Simulation summary

With PBEsol+DMFT at 600 K with a fixed double counting, we obtain for cubic Fe1 Ru2 Si1 [No. 225] (double counting: fixed, kelvin: 600) a magnetic-ion contribution to the states at the poorer edge of the DMFT gap (0 if there is no gap or a wide band sets it) of 0.0 %.
With PBEsol+DMFT at 600 K, we obtain for tetragonal Fe1 Pt2 Ti1 [No. 123] (kelvin: 600) a magnetic-ion contribution to the states at the poorer edge of the DMFT gap (0 if there is no gap or a wide band sets it) of 0.0 %.
With PBEsol+DMFT at 600 K with a fixed double counting, we obtain for trigonal N1 Na2 Ni1 [No. 164] (double counting: fixed, kelvin: 600) a magnetic-ion contribution to the states at the poorer edge of the DMFT gap (0 if there is no gap or a wide band sets it) of 0.0 %.
Calculations on Rb2MnCl4 [I4/mmm] (double counting: following, kelvin: 600) with PBEsol+DMFT at 600 K yield a magnetic-ion contribution to the states at the poorer edge of the DMFT gap (0 if there is no gap or a wide band sets it) of 0.0 % and a mean long-time local moment on manganese in dynamical mean-field theory of 4.9 μ_B.
With PBEsol+DMFT at 600 K, we obtain for hexagonal Mg1 Mn1 Te3 V1 [No. 188] (double counting: following, kelvin: 600) a magnetic-ion contribution to the states at the poorer edge of the DMFT gap (0 if there is no gap or a wide band sets it) of 37 %.
Calculations on hexagonal Cu1 Ni4 Sr1 [No. 187] (double counting: fixed, kelvin: 600) with PBEsol+DMFT at 600 K with a fixed double counting yield a magnetic-ion contribution to the states at the poorer edge of the DMFT gap (0 if there is no gap or a wide band sets it) of 0.0 %.
With PBEsol+DMFT at 600 K, we obtain for tetragonal Ba1 Cl4 Cr1 [No. 140] (double counting: following, kelvin: 600) a magnetic-ion contribution to the states at the poorer edge of the DMFT gap (0 if there is no gap or a wide band sets it) of 73 % and a mean long-time local moment on chromium in dynamical mean-field theory of 4.0 μ_B.
Calculations on Co2(OH)3Br [R-3m] with PBEsol+DMFT at 600 K yield a magnetic-ion contribution to the states at the poorer edge of the DMFT gap (0 if there is no gap or a wide band sets it) of 85 % and a mean long-time local moment on cobalt in dynamical mean-field theory of 2.9 μ_B.